Computed values

Al6NbW (space group No. 123) by r2SCAN (remark: without LO-TO splitting) -> highest phonon wavenumber at q = 0 (without LO–TO splitting) 379 cm⁻¹